DFT results

Task: estimate the r2SCAN result for Ca4GeTe5 (I4).
Answer: ΔHf -1.51 eV/atom

Task: estimate the HSEsol result for a (10-11)-oriented trigonal Mg2In7 surface (P-31m) (8.4 Å thick layer).
Answer: calculated band gap 0.00 eV

Task: estimate the PET-MAD-S 1.6 (machine-learned potential) result for a (11-20)-oriented hexagonal Hf4InGaN2 surface (P-6m2) (4.8 Å thick layer).
Answer: γ_surf 1.93 J/m^2

Q: What does PBEsol give for Ag on the Au site in cubic AuNiSb (F-43m) (1 out of 8)?
A: The substitution energy E_sub is 0.14 eV.

Q: What does r2SCAN give for Se on the S site (4-fold site) in trigonal Nb6SnS8 (P-3) (1 out of 24)?
A: The substitution energy E_sub is 0.48 eV.

Task: estimate the PET-OMat-S (machine-learned potential) result for a (001)-oriented monoclinic NiCo2Se4 surface (10.5 Å thick layer).
Answer: γ_surf 1.03 J/m^2

Task: estimate the r2SCAN+D3(BJ) result for Rh substituting for Ta in Ta3Al2C (P4132) (1 in 12).
Answer: calculated HOMO-LUMO energy gap ΔEHL 0.000 eV

Task: estimate the vdW-DF-cx result for Ge substituting for Al (5-fold site) in LaAl3Si (I4mm) (1 in 15).
Answer: electronic density of states near the Fermi level (within about 0.4 eV) 0.459 states/eV per atom

Q: What does HSE06 give for a neutral Sr interstitial in trigonal SrRuIrO6 (P312) (27-atom host supercell) (remark: doubtful)?
A: The calculated largest eigenvalue gap in the neighborhood of the Fermi level is 1.489 eV, the calculated HOMO-LUMO energy gap ΔEHL is 1.489 eV, the net magnetic moment of the simulation cell (spin only) is 5 μB and the maximum local spin moment is 2.015 μB.

Q: What does MACE-MPA-0 (machine-learned potential) give for a (001)-oriented monoclinic Sr2In2Al surface (C2/m) (10.5 Å thick layer)?
A: The γ_surf is 0.53 J/m^2.

Task: estimate the PBEsol result for neutral antisite Pt on the Pd sublattice in tetragonal MnPt4PdAs (P4/mmm) (28-atom host supercell).
Answer: electronic density of states near the Fermi level (within about 0.4 eV) 0.445 states/eV per atom, spin polarization ratio near the Fermi energy 38.53 %, net magnetic moment of the simulation cell (spin only) 17.85 μB and maximum local spin moment 3.929 μB

Task: estimate the PBEsol result for Cu on the Pt site (site 2 of 2) in D022 VPt3 (I4/mmm) (1 out of 24).
Answer: substitution energy E_sub 0.46 eV

Q: What does r2SCAN give for a (110)-oriented tetragonal V2CoPd surface (P4/mmm) (5.5 Å thick layer)?
A: The electronic density of states near the Fermi level (within about 0.2 eV) is 1.055 states/eV per atom.

Task: estimate the PBEsol+SOC result for tetragonal URh2Ge2 (P4/nmm) (remark: not the ground state; doubtful).
Answer: electronic density of states near the Fermi level (within about 0.2 eV) 1.614 states/eV per atom, maximum local spin moment 1.254 μB and magnitude of the largest atomic orbital magnetic moment 2.183 μB

Task: estimate the PBEsol result for tetragonal HfZr3Pd2 (P4mm).
Answer: atomic volume 19.2 Å^3/atom

Q: What does PET-OMAD-S (machine-learned potential) give for a neutral La-on-Al antisite (site 2 of 5) in La2AgAl7 (P-4m2) (40-atom cell, from the pure elements)?
A: The formation energy E_f is 1.41 eV.

Q: What does r2SCAN+rVV10 give for Ni substituting for Co in CoSi4 (P3121) (1 in 6)?
A: The substitution energy E_sub is 0.48 eV.

Task: estimate the TM result for a (001)-oriented cubic NiBiSe surface (P2_13) (12.3 Å thick layer).
Answer: vacuum work function 4.35 eV

Task: estimate the r2SCAN+D3(BJ) result for I substituting for Te in 1T-HfTe2 (P-3m1) (1 in 18).
Answer: lattice constant a 3.973 Å, unit-cell parameter c 6.785 Å, mean dopant-site bond length (CN = 3) 2.998 Å and ΔV_atom/V_atom 0.358 %

Q: What does HSE06+D3 give for a neutral Te vacancy (site 8 of 8) in BiSb5SeTe8 (P1) (30-atom cell)?
A: The calculated largest eigenvalue gap in the neighborhood of the Fermi level is 0.405 eV and the calculated HOMO-LUMO energy gap ΔEHL is 0.405 eV.

Q: What does HSE06 give for Sn substituting for C in Si2CN4 (Aea2) (1 in 4)?
A: The lattice constant a is 5.466 Å, the b is 13.86 Å, the unit-cell parameter c is 4.868 Å, the mean dopant-site bond length (CN = 2) is 1.867 Å and the ΔV_atom/V_atom is -2.451 %.

Q: What does HSE12 give for a (010) film of Ta3Al (about 10 Å thick (on the ordered crystal's own axes), with Ga for the outermost Al)?
A: The electronic density of states near the Fermi level (within about 0.2 eV) is 0.446 states/eV per atom.

Task: estimate the PET-MAD-S 1.6 (machine-learned potential) result for tetragonal SnPb3 (I-42d).
Answer: atomic volume 31.4 Å^3/atom

Q: What does HSE06 give for a neutral missing Au atom in cubic Hf3AuN (Pm-3m) (40-atom supercell, referenced to the pure elements) (remark: doubtful: it includes the strain energy of another functional's geometry)?
A: The formation energy E_f is 4.51 eV.